First-principles data

Task: estimate the r²SCAN+U+rVV10 shifted to the HSE06 gap result for MnSn₂Br₆ [C2/m].
Answer: 589 nm refractive index for polarization 33° off the c-axis 2.34, refractive index along the b axis at 589 nm 2.41 and index of refraction at 31° to the a-axis for a wavelength of 589 nm 2.42

Task: estimate the r²SCAN+rVV10 shifted to the HSE06 gap result for InUS₄ [P2/m].
Answer: refractive index at 589 nm nearly normal to the ab plane 2.50, index of refraction at 8° to the a-axis for a wavelength of 589 nm 2.86 and refractive index along the b axis at 589 nm 2.87

Q: What does r²SCAN shifted to the HSE06 gap give for Cu₂GaRuO₄ [P-3m1]?
A: The ordinary refractive index at 589 nm is 3.48 and the c-axis refractive index at 589 nm is 2.68.

Task: estimate the r²SCAN+rVV10 shifted to the HSE06 gap result for HgC3NH4Br2 [P-1].
Answer: refractive index at 589 nm in a direction 57° from the b axis 1.84, index of refraction at 38° to the a-axis for a wavelength of 589 nm 1.93 and refractive index at 589 nm in a direction 42° from the b axis 2.13

Q: What does r²SCAN shifted to the HSE06 gap give for SrLaON [Pmma]?
A: The refractive index n_a at 589 nm is 2.43, the refractive index along the b axis at 589 nm is 2.16 and the c-axis refractive index at 589 nm is 2.61.

Q: What does r²SCAN shifted to the HSE06 gap give for CsP₂AtO₈ [C2/m]?
A: The index of refraction at 30° to the a-axis for a wavelength of 589 nm is 1.80, the refractive index along the b axis at 589 nm is 1.85 and the 589 nm refractive index for polarization 24° off the c-axis is 1.89.

Task: estimate the r²SCAN+rVV10 shifted to the HSE06 gap result for C₇H₆N₂S₃ [P2₁/c].
Answer: refractive index along the b axis at 589 nm 1.78, index of refraction at 15° to the a-axis for a wavelength of 589 nm 2.09 and 589 nm refractive index for polarization 27° off the c-axis 3.26

Q: What does r²SCAN shifted to the HSE06 gap give for Cs₃RuOF₅ [I4mm]?
A: The ordinary refractive index at 589 nm is 1.58 and the c-axis refractive index at 589 nm is 1.71.

Task: estimate the r²SCAN shifted to the HSE06 gap result for ZrNb(PO₄)₃ [R3c].
Answer: ordinary refractive index at 589 nm 1.77 and c-axis refractive index at 589 nm 1.76

Task: estimate the r²SCAN+rVV10 shifted to the HSE06 gap result for GaCrSe₃ [Cmc2₁].
Answer: refractive index n_a at 589 nm 3.62, refractive index along the b axis at 589 nm 3.64 and c-axis refractive index at 589 nm 3.66

Q: What does r²SCAN+rVV10 shifted to the HSE06 gap give for Tl2GeS3 [P-1]?
A: The index of refraction at 35° to the a-axis for a wavelength of 589 nm is 2.77, the index of refraction at 55° to the a-axis for a wavelength of 589 nm is 2.85 and the 589 nm refractive index for polarization 26° off the c-axis is 3.06.

Task: estimate the r²SCAN+rVV10 shifted to the HSE06 gap result for Tl₂LaNpSe₄ [P2/m].
Answer: refractive index at 589 nm normal to the ab plane 2.84, refractive index n_a at 589 nm 3.03 and refractive index along the b axis at 589 nm 3.39

Q: What does r²SCAN shifted to the HSE06 gap give for TlLaCu₂F₈ [I422]?
A: The ordinary refractive index at 589 nm is 1.62 and the c-axis refractive index at 589 nm is 1.64.

Q: What does r²SCAN+rVV10 shifted to the HSE06 gap give for Ba₂(C₂HO₄)₂(C₂O₄)·2H₂O [P2₁/c]?
A: The refractive index at 589 nm nearly normal to the ab plane is 1.55, the index of refraction at 10° to the a-axis for a wavelength of 589 nm is 1.61 and the refractive index along the b axis at 589 nm is 1.66.

Task: estimate the r²SCAN+rVV10 shifted to the HSE06 gap result for C₁₀H₈FeN₄O₂ [P-1].
Answer: 589 nm refractive index for polarization 33° off the c-axis 2.10, refractive index at 589 nm in a direction 28° from the b axis 2.11 and 589 nm refractive index for polarization 59° off the c-axis 2.41

Task: estimate the r²SCAN shifted to the HSE06 gap result for Na2Al2O(BO3)2 [P-31c].
Answer: ordinary refractive index at 589 nm 1.56 and c-axis refractive index at 589 nm 1.50

Task: estimate the r²SCAN shifted to the HSE06 gap result for Sc₃GaS₆ [Cmc2₁].
Answer: refractive index n_a at 589 nm 2.89, refractive index along the b axis at 589 nm 2.82 and c-axis refractive index at 589 nm 2.85

Q: What does r²SCAN shifted to the HSE06 gap give for CaHfGeO₅ [C2/c]?
A: The refractive index at 589 nm nearly normal to the bc plane is 1.82, the refractive index along the b axis at 589 nm is 1.86 and the 589 nm refractive index for polarization 4° off the c-axis is 1.88.

Q: What does r²SCAN shifted to the HSE06 gap give for CsKC₄N₆ [C2/c]?
A: The refractive index along the b axis at 589 nm is 1.56, the 589 nm refractive index for polarization 10° off the c-axis is 1.61 and the refractive index at 589 nm nearly normal to the bc plane is 1.84.

Q: What does r²SCAN shifted to the HSE06 gap give for BaZn₂(AsO₄)₂ [R-3]?
A: The ordinary refractive index at 589 nm is 1.83 and the c-axis refractive index at 589 nm is 1.82.

Task: estimate the r²SCAN+U shifted to the HSE06 gap result for Sr₃LaTi₂O₈ [P1].
Answer: refractive index n for 589 nm light polarised nearly perpendicular to (010) 1.07, index of refraction at 4° to the a-axis for a wavelength of 589 nm 0.97 and refractive index at 589 nm normal to the ab plane 2.13

Q: What does r²SCAN+rVV10 shifted to the HSE06 gap give for BaMn2Sb2 [I4/mmm]?
A: The ordinary refractive index at 589 nm is 3.82 and the c-axis refractive index at 589 nm is 4.71.

Task: estimate the r²SCAN shifted to the HSE06 gap result for NdCuOSe [P4/nmm].
Answer: ordinary refractive index at 589 nm 2.81 and c-axis refractive index at 589 nm 2.65

Q: What does r²SCAN+U shifted to the HSE06 gap give for mullite-type Bi₂Fe₂Al₂O₉?
A: The refractive index n_a at 589 nm is 2.18, the refractive index along the b axis at 589 nm is 2.18 and the c-axis refractive index at 589 nm is 2.08.